ScMnNa2O3F (P6_3mc) was studied in r2SCAN+U, where its gain of the lowest order found, collinear or not, over the try's own equals 0.0 meV per magnetic atom, its gain of a non-collinear order with the crystal held equals 0.0 meV per magnetic atom, its gain of a non-collinear order over the lowest collinear one equals 0.0 meV per magnetic atom, its gain of a non-coplanar order over the lowest flat or collinear one equals 0.0 meV per magnetic atom, its lead of the lowest order, collinear or not, over parallel spins equals 139 meV per magnetic atom and its magnetisation with spins free to turn equals 0.00 T. Within DFT (r2SCAN), InMnNaS3 (R3m) is found to have a gain of the lowest order found, collinear or not, over the try's own of 16.8 meV per magnetic atom, a gain of a non-collinear order with the crystal held of 15.3 meV per magnetic atom, an angle between the nearest spins that lie on no one line of 120 °, a gain of a non-collinear order over the lowest collinear one of 13.9 meV per magnetic atom, a gain of a non-coplanar order over the lowest flat or collinear one of 0.0 meV per magnetic atom and a lead of the lowest order, collinear or not, over parallel spins of 144 meV per magnetic atom.